Formula  Space group  Case  Functional  Remark  Result
bare (111)-oriented copper surface  -  surface Cu atom (bonded to 9 Cu, and to N of the adsorbate; 0.2 Å above the adsorbate-free surface's top heavy atom) beside the adsorbed product of the step NMe2* → MeN=CH2* + H* (earlier: NMe2 is adsorbed alone), areal coverage of 1.14 per square nanometer  RPBE ΔSCF on r2SCAN+rVV10 geometries  its lab check passed, but had no case like this; the product may have lower forms  E$_B$(Cu 2p3/2) (E$_F$ = 0, calibrated to one experimental line) 932.55 eV; Cu 2p3/2 binding energy shift relative to the substrate peak -0.26 eV
MgZnO$_2$(Pmc21):H_O 3.12%, 1.3×10²¹ cm⁻³  -  ordered alloy, periodic array of neutral dopants, site beside 2 Mg and 2 Zn, at the undoped r2SCAN lattice, site symmetry m, no spin-orbit coupling  LAK on r2SCAN geometries  not checked against measurements; another form is close in energy, and other methods may prefer it  Fermi level position above the CBM (pristine host, same electron density, compensating jellium) 1.086 eV
NbAl3  I4/mmm  He migration by the interstitial mechanism  RPBE on rescaled r2SCAN geometries  not checked against measurements; one hop wasn't confirmed by a DFT saddle, so a barrier may be higher  diffusion barrier in the (001) plane without zero-point correction 0.92 eV; diffusion barrier in the (001) plane with r2SCAN zero-point correction 0.86 eV
Zn-O bond cleavage in Zn(OH)(H$_2$O)$_2$-OSn(OH)$_3$ (a cluster model for In, Ga, Zn or Sn oxides such as IGZO or ITO) by aqueous H$_3$PO$_4$  -  with 3 extra explicit water molecules and 1 M etchant, route where the new group first attaches to the metal  r2SCAN-D4/SMD//B3LYP-D4  this method missed its lab check; the metal has fewer neighbors than in many solids, so may react far more easily than its film; the metal may hold too few waters; ωB97M-V's barriers on metals are below measured ones; forms with a further bridge, which can be much lower, were left out  largest free energy barrier at 25 °C measured from the reactants or any preceding minimum 15.1 kJ mol⁻¹
the reaction Zr(CH2)(CH3)* → Zr(CH3)* + CH2* on Al-terminated D023-ZrAl3(110)  -  -  RPBE//rev-vdW-DF2  this method puts whole depositions too far uphill  reaction energy with each species adsorbed separately -0.11 eV
reaction in which aqueous acid, as H$_3$O⁺, hydrolyzes the Ta–N bond of a TaO(OH)$_2$-NHTaO(OH)$_2$ cluster mimicking an oxidized tantalum nitride surface  -  3 additional explicit water molecules, 1 M etchant, hydrolysis  ωB97M-V/SMD//B3LYP-D4  this method missed its lab check; includes the metal's uptake of water; the metal may hold too few waters; forms with a further bridge, which can be much lower, were left out  TS electronic energy relative to free reactants (Ta-N bond breaking) -161.1 kJ mol⁻¹; ΔE$_{el}$(separated reactants → product complex) -254.1 kJ mol⁻¹
wurtzite AlN  P63mc  Be on Al's site next to C on N's site, charge +1, spin 1/2, about Cs symmetry, nucleus: N with 4 Al at 1.85 to 1.91 Å, 3.16 Å from the atom with the most spin, mean of 2 alike  hybrid DFT (HSE06)  this charge is never the stable one  integrated p spin density inside the atomic PAW sphere 0.026 electrons
an O vacancy with added 2 H near the interface of SiO2 on the polar faces of 4H-SiC  -  5.0 Å into the amorphous SiO2 from interface 1, the Si face, (0001), of 4H-SiC against SiO2  hybrid DFT (HSE06)  one site in one model; not checked against measurements  binding energy (positive if bound) relative to 2 separate atoms of interstitial H 4.1 Å into the amorphous SiO2 (Fermi level at the VBM of 4H-SiC) 0.46 eV; binding energy (positive if bound) relative to 2 separate atoms of interstitial H 4.1 Å into the amorphous SiO2 (Fermi level at mid-gap of 4H-SiC) 3.59 eV; binding energy (positive if bound) relative to 2 separate atoms of interstitial H 4.1 Å into the amorphous SiO2 (Fermi level at the CBM of 4H-SiC) 3.71 eV